NiTeO4 (P-1), neutral O vacancy (next to 2 Ni and 1 Te), 36-atom cell, from the pure elements; hybrid DFT (HSE06) (remark: doubtful: it includes the strain energy of another functional's geometry); E_form 1.35 eV
Pd3Te4 (#12), neutral missing Te atom (v_Te) (4-fold site), 28-atom host supercell, Pd-rich regime; PET-OMat-S (machine-learned potential); E_form 0.44 eV
Ca2Pt3ZnSi4 (P-4m2), neutral Si vacancy (site 3 of 3), 40-atom cell, from the pure elements; PET-OMAD-S (machine-learned potential); E_form 1.78 eV
Au4In4Sn3Sb (#1), neutral Sb-on-In antisite defect (Sb_In) (next to 4 Au, 3 In and 3 Sn), 36-atom supercell, elemental reference states; DFT-PBEsol; E_form 0.51 eV
La2Pt3InSi4 (P-4m2), neutral La vacancy, 30-atom cell, from the pure elements; PET-OMAD-S (machine-learned potential); E_form 4.22 eV
In3N2P (Cc), neutral N-on-P antisite, 36-atom cell, from the pure elements; hybrid DFT (HSE06) (remark: doubtful: it includes the strain energy of another functional's geometry); E_form 1.01 eV
TaSn2S4Se2 (#164), neutral missing Ta atom (v_Ta), 36-atom supercell, elemental reference states; HSE06+D3(BJ) (remark: doubtful: it includes the strain energy of another functional's geometry); E_form 3.69 eV
Y3Fe4Si4 (#217), neutral missing Y atom (v_Y), 33-atom supercell, elemental reference states; DFT-PBEsol; E_form 3.52 eV
YTiIr2Al (#119), neutral missing Y atom (v_Y), 25-atom supercell, elemental reference states; SevenNet-0 (machine-learned potential); E_form 4.26 eV
GaB3N2P2 (Cm), neutral P vacancy (next to 2 B), 32-atom cell, from the pure elements; MS-B86bl (remark: doubtful: it includes the strain energy of another functional's geometry); E_form 1.37 eV
SrCaSi (#216), neutral missing Sr atom (v_Sr), 24-atom supercell, elemental reference states; MACE-MPA-0+D3(BJ) (machine-learned potential); E_form 2.62 eV
MgZr9In2 (#123), neutral interstitial N atom (N_i), 24-atom supercell, elemental reference states; hybrid DFT (HSE06) (remark: doubtful: it includes the strain energy of another functional's geometry); E_form -3.61 eV
TaMo3Se4Te4 (Cm), neutral Te-on-Mo antisite (site 3 of 3), 24-atom cell, from the pure elements; DFT-PBEsol (remark: doubtful: it includes the strain energy of another functional's geometry); E_form 3.12 eV
NbPd6Zn (#123), neutral Nb-on-Zn antisite defect (Nb_Zn), 32-atom supercell, elemental reference states; MS1 (remark: doubtful: it includes the strain energy of another functional's geometry); E_form -0.46 eV
Y4BiTe3 (#139), neutral Bi-on-Te antisite defect (Bi_Te) (site 1 of 2), 40-atom supercell, elemental reference states; DFT (r2SCAN); E_form 0.69 eV
Ca2AuCu (#123), neutral missing Ca atom (v_Ca), 32-atom supercell, elemental reference states; BEEF-vdW (remark: doubtful: it includes the strain energy of another functional's geometry); E_form 1.48 eV
CrFe2Ni5 (#139), neutral Fe-on-Ni antisite defect (Fe_Ni) (next to 4 Fe and 8 Ni), 32-atom supercell, elemental reference states; DFT-PBEsol (remark: doubtful); E_form 0.13 eV
Cd4Zn2S3Te3 (P1), neutral Cd vacancy (site 3 of 4), 24-atom cell, from the pure elements; DFT (r2SCAN); E_form 3.11 eV
TaNbO5 (#9), neutral missing O atom (v_O) (site 5 of 5), 28-atom supercell, elemental reference states; r²SCAN+rVV10; E_form 4.90 eV
Zr2TiS6 (P-3m1), neutral Zr-on-Ti antisite, 36-atom cell, from the pure elements; r²SCAN+D3(BJ); E_form -1.10 eV
Mg2CdZn5O8 (#156), neutral missing Zn atom (v_Zn) (site 1 of 5), 64-atom supercell, elemental reference states; r²SCAN-L (remark: doubtful: it includes the strain energy of another functional's geometry); E_form 5.79 eV
Ca3Au4Ge2 (#12), neutral missing Au atom (v_Au) (9-fold site), 36-atom supercell, elemental reference states; r²SCAN+SOC (remark: doubtful: it includes the strain energy of another functional's geometry); E_form 1.52 eV
Mg2Pb2SnS5 (#160), neutral missing Mg atom (v_Mg) (site 1 of 2), 30-atom supercell, elemental reference states; hybrid DFT (HSE06); E_form 3.27 eV
Ga4Al4PAs7 (R3), neutral As vacancy (site 1 of 3), 32-atom cell, from the pure elements; DFT (LDA) (remark: doubtful: it includes the strain energy of another functional's geometry); E_form 2.51 eV